{"compound": "Hg3STe2 (010)", "space_group": "Imm2", "system": "6.7 Å thick layer", "method": "LDA", "IP [eV]": 5.27}
{"compound": "ordered In0.75Ga0.25Se", "space_group": "Cm", "system": "two-dimensional crystal, 1 layer thick", "method": "r2SCAN+rVV10", "remark": "doubtful", "IP [eV]": 6.13}
{"compound": "SrYSe2F", "space_group": "P4/nmm", "system": "(101) surface, 7.8 Å film", "method": "optB88-vdW", "IP [eV]": 4.33}
{"compound": "lead(IV) sulfide (PbS2)", "space_group": "Pa-3", "system": "(001) surface plane, 10.3 Å thick layer", "method": "r2SCAN+SOC", "IP [eV]": 4.36}
{"compound": "RhTlFr2F6 (110)", "space_group": "Fm-3m", "system": "13.1 Å thick layer", "method": "PBEsol", "IP [eV]": 4.60}
{"compound": "Ra2TeF2 (100)", "space_group": "I4/mmm", "system": "8.9 Å thick layer", "method": "HLE16", "IP [eV]": 3.06}
{"compound": "Na5H4F (110)", "space_group": "C2/m", "system": "9.5 Å thick layer", "method": "HSE06", "IP [eV]": 4.77}
{"compound": "In3GaSe3S", "space_group": "Pmc21", "system": "sheet, 2 layers", "method": "vdW-DF2", "IP [eV]": 5.97}
{"compound": "Pb2CdSeTe2", "space_group": "C2/m", "system": "(110) surface, 4.2 Å film", "method": "PBEsol", "IP [eV]": 4.82}
{"compound": "Rb3OI (11-20)", "space_group": "P63/mmc", "system": "11.6 Å thick layer", "method": "HSEsol+SOC", "IP [eV]": 2.46}
{"compound": "ordered Ge0.6Si0.4 (001)", "space_group": "I41/amd", "system": "slab thickness 13.9 Å, H-passivated", "method": "r2SCAN", "IP [eV]": 4.78}
{"compound": "lithium oxide (Li2O)", "space_group": "P42/mnm", "system": "(001) surface plane, 9.2 Å thick layer", "method": "mTASK", "IP [eV]": 4.63}
{"compound": "CdAg2GeS4 (100)", "space_group": "I-42m", "system": "8.4 Å thick layer", "method": "HSE12", "IP [eV]": 6.73}
{"compound": "Ni2SeS3", "system": "sheet", "method": "PBEsol", "IP [eV]": 5.46}
{"compound": "PbLiCsSe2 (100)", "space_group": "C2/m", "system": "7.6 Å thick layer", "method": "LDA", "IP [eV]": 4.28}
{"compound": "CdCaI4", "space_group": "C2/m", "system": "two-dimensional crystal, 1 layer thick", "method": "r2SCAN+D3(BJ)+SOC", "IP [eV]": 6.59}
{"compound": "NaBTiO4 (100)", "space_group": "I-4", "system": "12.3 Å thick layer", "method": "BLYP", "IP [eV]": 4.64}
{"compound": "NiGeO3 (0001)", "space_group": "R-3", "system": "13.6 Å thick layer", "method": "HISS", "IP [eV]": 7.02}
{"compound": "ullmannite-type BiIrSe (001)", "system": "9.4 Å thick layer", "method": "HSE06", "IP [eV]": 4.88}
{"compound": "ordered Cd0.6Zn0.4S", "system": "(100)-oriented slab, thickness ≈ 8 Å, indexed as {110} in the underlying cubic cell, Te substituted for the outermost S", "method": "HSE06", "IP [eV]": 5.35}
{"compound": "ScYCSe (11-20)", "space_group": "P63mc", "system": "5.4 Å thick layer", "method": "HSE06", "remark": "doubtful: this k-mesh is coarse for a metal", "IP [eV]": 4.09}
{"compound": "Ba2Nb2O7", "space_group": "C2/m", "system": "(110) surface, 6.2 Å film", "method": "r2SCAN", "IP [eV]": 6.21}
{"compound": "In2BP3 (100)", "space_group": "I-4m2", "system": "3.7 Å thick layer", "method": "PBEsol+D3", "IP [eV]": 4.62}
{"compound": "ZnCd2S2Te (010)", "space_group": "Imm2", "system": "8.4 Å thick layer", "method": "HSE12+SOC", "IP [eV]": 5.71}